r2SCAN meta-GGA run on SrZnGaAl2 [I4mm] finished: imaginary part of the dielectric constant due to interband transitions at 0.5 eV = 17, imaginary part of the dielectric constant due to interband transitions at 0.75 eV = 22, imaginary part of the dielectric constant due to interband transitions at 1 eV = 21, imaginary part of the dielectric constant due to interband transitions at 1.25 eV = 16, imaginary part of the dielectric constant due to interband transitions at 1.5 eV = 17, imaginary part of the dielectric constant due to interband transitions at 2 eV = 28
r2SCAN meta-GGA run on K2AuPuO6 [I4/mmm] finished: Pu–O nearest-neighbor distance = 1.83 Å, Au–O nearest-neighbor distance = 1.97 Å, K–O nearest-neighbor distance = 2.91 Å
r2SCAN meta-GGA run on Ba2InF7 [P21/c] finished: hole mass along an axis tilted 21° from [101] = 50 mₑ
r2SCAN meta-GGA run on Sc3RuIr2 [P-3m1] finished: elastic stiffness constant C11 = 281 GPa, elastic stiffness constant C12 = 115 GPa, elastic stiffness constant C13 = 120 GPa, elastic stiffness constant C33 = 277 GPa, elastic stiffness constant C44 = 87.5 GPa, elastic stiffness constant C14 = 6.4 GPa
r2SCAN meta-GGA run on LiCu3MnSe4 [P-43m] finished: mean net atomic charge of Li from Bader analysis = 0.88 e, mean net atomic charge of Cu from Bader analysis = 0.44 e, mean net atomic charge of Mn from Bader analysis = 1.05 e, mean net atomic charge of Se from Bader analysis = -0.82 e
r2SCAN+rVV10 run on C10H14Br2Ru [P-1] finished: V/N = 10 Å^3/atom
r2SCAN+rVV10 run on ordered Ba0.2Ca0.8Se [C2/m] finished: principal component of the electric field gradient at the barium site = 3.87 ×10²¹ V/m², Ba-site field-gradient asymmetry parameter = 0.43, Ba NQCC (absolute value) = 22.1 MHz, Ba NQR frequency ν_NQR (highest line) = 11.4 MHz
r2SCAN meta-GGA run on Ta15Nb [Cmmm] finished: wavelength of the dip in R(λ) = 560 nm, reflectance at the dip minimum = 34 %
r2SCAN meta-GGA run on Ba2Sr2PdAu2 [C2/m] finished: R at λ = 450 nm = 26 %, R at λ = 550 nm = 50 %, R at λ = 633 nm = 52 %, R at λ = 650 nm = 52 %
r2SCAN meta-GGA run on BaOsGa3 [Pm-3m] finished: density of states at the Fermi energy including spin-orbit interaction = 0.37 per eV per atom
r2SCAN meta-GGA run on BaTcF6 [R-3] finished: electron DOS effective mass = 9.0 mₑ, NC (300 K) = 6.7e+20 cm⁻³, gap to the next-higher conduction band in the same spin channel = 0.02 eV, absolute energy difference between the majority- and minority-spin conduction band edges = 1.42 eV, hole mass = 17 mₑ, density of states effective mass of holes = 22 mₑ
r2SCAN meta-GGA run on LiBi2IrO6 [P21/c] finished: formation energy from the elements = -1.3 eV per atom
r2SCAN+rVV10 run on Hf3Te4 [C2/m] finished: elastic stiffness constant C46 = 9.3 GPa
r2SCAN meta-GGA run on MnNiRuGe [F-43m] finished: plasma frequency = 4.64 eV, root mean square (RMS) electron velocity on the Fermi surface = 6.36 ×10⁵ m/s, ρλ = 15.8 ×10⁻¹⁶ Ω m², spin polarization P of the electric current = 100 %
r2SCAN meta-GGA run on Rb2CaSnO4 [I-4] finished: principal component of the electric field gradient at the oxygen site = 8.11 ×10²¹ V/m², O-site field-gradient asymmetry parameter = 0.31, O NQCC (absolute value) = 5.02 MHz, O NQR frequency ν_NQR (highest line) = 1.48 MHz
r2SCAN meta-GGA run on Ag5Zn2 [C2/c] finished: number of 4d electrons per silver atom in filled states = 9.9, occupied Ag 4d band centre relative to EF = -5.06 eV, number of 3d electrons per zinc atom in filled states = 10, occupied Zn 3d band centre relative to EF = -7.73 eV